(1 1 0)-oriented Zn2SnGeP4 surface (I-4), top layer ZnSnP2, then P, from the bulk band edges by hybrid DFT (HSE06) => electron affinity (EA) 3.67 eV
CaY2O4 (Cmcm), Y-on-Ca antisite defect, growth conditions most conducive to defect formation by r2SCAN with HSE06 band edges (remark: further charges may be stable) => formation energy at the VBM for charge state +1 -4.54 eV, formation energy at the VBM for charge state 0 0.16 eV
(10-11)-oriented Hf3NbC2N2 surface (R-3m), top layer a half layer of Nb, then N by DFT (r2SCAN) => WF 3.95 eV
4H-SiC, interstitial Zr (Zr_i) diffusion, q=+4 by DFT (r2SCAN) => 2D migration barrier in the (0 0 1) plane 1.76 eV, E_m (3D, upper bound) 3.13 eV
MoSeS (P-3m1), Se on Mo's site by hybrid DFT (HSE06) => (-/0) thermodynamic transition level above the valence band edge 0.68 eV, (-/0) thermodynamic transition level below the conduction band edge 0.58 eV
kesterite-type Cu2MgSnSe4, Cu-on-Mg antisite defect by r2SCAN with HSE06 band edges (remark: further charges may be stable) => unpaired-spin count for q = 0 1, unpaired-spin count for q = -1 0.00
(1 1 0)-oriented Mo9Se11 surface (Cmcm), top layer Se, then Mo, 2 Se, Se, 2 Mo and 2 Mo by DFT (r2SCAN) => surface relaxation Δz of the outer Se atoms (relative to the slab center, outward positive) -0.22 angstrom
(0 1 0)-oriented monoclinic CsHSO4 surface, top layer a half layer of O, then O, from the bulk band edges by hybrid DFT (HSE06) => electron affinity (EA) 0.91 eV
(1 0 0)-oriented Cs2Zn(N3)4 surface (Pca21), top layer a half layer of N, then N by DFT (r2SCAN) => occupied surface-state level above the bulk VBM 0.11 eV, direction-averaged surface stress (tensile positive) 0.1 N/m
(0 0 1)-oriented BaP4Te2 surface (Pnma), top layer P, then P and BaTe, from the bulk band edges by hybrid DFT (HSE06) => electron affinity (EA) 3.55 eV
KDyS2 (R-3m), Cl incorporated on the S sublattice by hybrid DFT (HSE06) (remark: 4f levels left out) => (0/+) thermodynamic transition level above the valence band edge 3.15 eV, (0/+) thermodynamic transition level below the conduction band edge 0.06 eV
defect spinel Zn2Ti3O8, Al incorporated on the Zn sublattice by r2SCAN with HSE06 band edges (remark: further charges may be stable) => ZPL energy for hole capture by the 0 charge state 4.02 eV, reorganisation energy λ for hole capture by a centre of charge 0 0.78 eV, mean phonon energy of the q → q + 1 hole-capture transition with q = 0 77 meV, lower bound on the Huang–Rhys factor S for hole capture in charge state 0 10.1, classical hole capture barrier (q = 0) 3.39 eV, emission peak energy for radiative hole capture in charge state 0 3.25 eV